First-principles data

Within DFT-LDA, antipolar orthorhombic (Pbca) HfO2 with Zr on 25% of the cation sites, with the dopants filling adjacent cation planes in turn, normal to the polar phase's a axis (supercell of Hf24Zr8O64, σij = 0 for all components) is found to have a short lattice constant of the pseudocubic cell of 4.958 Å, an intermediate pseudocubic lattice constant of 5.008 Å and a longest pseudocubic lattice constant of 5.186 Å.
magnesium-doped ZrO2, antipolar orthorhombic phase (Pbca), 3.12% of cation sites doped, 1.56% of oxygen sites vacant as compensation (epitaxial constraint: polar phase (001), biaxial strain -1%, orientation of lowest energy for this phase, 1 SQS, Zr31MgO63) was studied in r2SCAN meta-GGA (remark: not checked against measurements), where its short lattice constant of the pseudocubic cell equals 5.019 Å, its intermediate pseudocubic lattice constant equals 5.130 Å and its longest pseudocubic lattice constant equals 5.224 Å.
Within r²SCAN+rVV10, Ce-doped m-Hf0.5Zr0.5O2 (P21/c), 6.25 cat% Ce (epitaxial constraint: polar phase (001), biaxial strain -2%, orientation of lowest energy for this phase, 1 SQS, Hf15Zr15Ce2O64) (remark: not checked against measurements) is found to have a short lattice constant of the pseudocubic cell of 4.965 Å, an intermediate pseudocubic lattice constant of 5.165 Å and a longest pseudocubic lattice constant of 5.372 Å.
Within DFT-LDA, silicon-doped tetragonal-phase ZrO2 (P42/nmc), doping level 6.25% of cation sites (epitaxial constraint: polar phase (111), biaxial strain -3%, orientation of lowest energy for this phase, 1 SQS, Zr30Si2O64) (remark: not checked against measurements; the tetragonal cell is distorted, and is tetragonal only on average) is found to have a short lattice constant of the pseudocubic cell of 4.999 Å, an intermediate pseudocubic lattice constant of 5.004 Å and a longest pseudocubic lattice constant of 5.160 Å.
Within r²SCAN+rVV10, monoclinic (P21/c) Hf0.5Zr0.5O2 with V on 6.25% of the cation sites and N on 3.12% of the anion sites (stress-free, one quasi-random Hf15Zr15V2O62N2 cell) (remark: not checked against measurements) is found to have a short lattice constant of the pseudocubic cell of 5.106 Å, an intermediate pseudocubic lattice constant of 5.176 Å and a longest pseudocubic lattice constant of 5.280 Å.
the tetragonal polymorph of HfO2 (P42/nmc) with 6.25% of its cation sites taken by La and 6.25% by Nb (epitaxial constraint: polar phase (001), biaxial strain 0%, orientation of lowest energy for this phase, 1 SQS, Hf28La2Nb2O64) was studied in r²SCAN+rVV10 (remark: not checked against measurements; the tetragonal cell is distorted, and is tetragonal only on average), where its short lattice constant of the pseudocubic cell equals 5.058 Å, its intermediate pseudocubic lattice constant equals 5.097 Å and its longest pseudocubic lattice constant equals 5.257 Å.
germanium-doped tetragonal-phase HfO2 (P42/nmc), doping level 18.8% of cation sites (cell and ions relaxed to zero stress, single Hf26Ge6O64 SQS cell) was studied in HSE06 hybrid DFT (remark: not checked against measurements; the tetragonal cell is distorted, and is tetragonal only on average), where its short lattice constant of the pseudocubic cell equals 4.986 Å, its intermediate pseudocubic lattice constant equals 5.058 Å and its longest pseudocubic lattice constant equals 5.284 Å.
Hf0.5Zr0.5O2 in the tetragonal P42/nmc structure with La replacing 6.25% of the cations, charge-balanced by vacancies on 1.56% of the O sites (epitaxial constraint: polar phase (111), biaxial strain -3%, orientation of lowest energy for this phase, 1 SQS, Hf15Zr15La2O63) was studied in DFT-LDA (remark: not checked against measurements; the tetragonal cell is distorted, and is tetragonal only on average), where its short lattice constant of the pseudocubic cell equals 5.092 Å, its intermediate pseudocubic lattice constant equals 5.107 Å and its longest pseudocubic lattice constant equals 5.234 Å.
Al,Y-codoped m-Hf0.5Zr0.5O2 (P21/c), 3.12% Al and 3.12% Y per cation site, compensating V_O on 1.56% of O sites (cell and ions relaxed to zero stress, single Hf15Zr15AlYO63 SQS cell) was studied in GGA-PBEsol (remark: not checked against measurements), where its short lattice constant of the pseudocubic cell equals 5.123 Å, its intermediate pseudocubic lattice constant equals 5.186 Å and its longest pseudocubic lattice constant equals 5.274 Å.
vanadium- and nitrogen-doped tetragonal HfO2 (space group P42/nmc) with V on 12.5% of the cation sites and N on 6.25% of the anion sites (cell and ions relaxed to zero stress, single Hf28V4O60N4 SQS cell) was studied in r²SCAN+rVV10 (remark: not checked against measurements; the tetragonal cell is distorted, and is tetragonal only on average), where its short lattice constant of the pseudocubic cell equals 5.023 Å, its intermediate pseudocubic lattice constant equals 5.027 Å and its longest pseudocubic lattice constant equals 5.234 Å.
Within r2SCAN meta-GGA, ZrO2:Al,Nb (12.5 and 12.5 cat%, respectively) in the monoclinic P21/c phase (cell and ions relaxed to zero stress, single Zr24Al4Nb4O64 SQS cell) (remark: not checked against measurements) is found to have a short lattice constant of the pseudocubic cell of 5.086 Å, an intermediate pseudocubic lattice constant of 5.101 Å and a longest pseudocubic lattice constant of 5.337 Å.
Within HSE06 hybrid DFT, tetragonal (P42/nmc) ZrO2 co-doped with La on 3.12% and Al on 3.12% of the cation sites, with compensating vacancies on 1.56% of the O sites (cell and ions relaxed to zero stress, single Zr30LaAlO63 SQS cell) (remark: not checked against measurements; the tetragonal cell is distorted, and is tetragonal only on average) is found to have a short lattice constant of the pseudocubic cell of 5.090 Å, an intermediate pseudocubic lattice constant of 5.101 Å and a longest pseudocubic lattice constant of 5.216 Å.